Simulation summary

compound; symmetry; case; functional; remark; result
NiAs-type NiTe; No. 194; (10-10) face, d_slab = 13.8 Å; WC; -; surface energy 0.80 J/m^2
TaHfC2; No. 123; -; LDA; doubtful: it includes the strain energy of another functional's geometry; enthalpy of formation -0.87 eV/atom
NiPdGeSi; No. 4; (0 0 1) face, d_slab = 5.6 Å; r²SCAN; -; surface energy 0.91 J/m^2
ordered Sn0.75Ge0.25; No. 156; (11-20) face, H-terminated 6.8 Å slab; PBE+D3(BJ); -; ionisation energy 5.05 eV
Ti3ZrHf4S16; No. 164; -; LDA; doubtful: it includes the strain energy of another functional's geometry; enthalpy of formation -1.58 eV/atom
Al2Ni9Ge; No. 164; -; PBEsol; -; "unit cell dimension a 4.979 Å; lattice parameter c 6.097 Å; ρ 8.307 g/cc; mean NN distance 2.475 Å; shortest interatomic contact 2.470 Å"
GeC3O8; No. 5; N substituting for O (site 4 of 4), N doping level: 6.25%; PBEsol; -; "total magnetic moment per cell 1 Bohr magnetons; largest local magnetic moment (spin contribution) 0.394 Bohr magnetons"
NiAs-type CrSb; P63/mmc; (11-20) surface, 7.9 Å film; PBEsol; -; "average DOS within approximately ±0.2 eV of the Fermi level 0.615 states/eV per atom; spin polarisation near the Fermi level 51.80 %; largest local magnetic moment (spin contribution) 3.243 Bohr magnetons"
Tl3Zn; Imm2; -; PBEsol; -; volume 25.9 Å³/atom
Al3Cu2; No. 164; (0001) face, d_slab = 10.1 Å; PBEsol+D3(BJ); -; electron work function 4.30 eV
AlRe2B2; No. 65; neutral Al-site vacancy, relative to the pure elements, supercell of 25 atoms; LDA; -; ΔE_f 1.52 eV
rosiaite-type PbSb2O6; -; neutral interstitial H, relative to the pure elements, supercell of 27 atoms; LAK; doubtful: it includes the strain energy of another functional's geometry; ΔE_f 1.45 eV
WRbKCl6; No. 216; Bi substituting for W, 1 out of 4; AM05; doubtful: it includes the strain energy of another functional's geometry; substitution energy E_sub -1.12 eV
TiCo; No. 221; (1 1 0) face, d_slab = 4.2 Å; PBE; doubtful: it includes the strain energy of another functional's geometry; surface energy 1.80 J/m^2
Ba3SrSn4O12; P-42m; -; PBE; -; enthalpy of formation -2.17 eV/atom
Al4Co3; No. 12; (1 1 0) face, d_slab = 10.9 Å; PBEsol; -; surface energy 1.85 J/m^2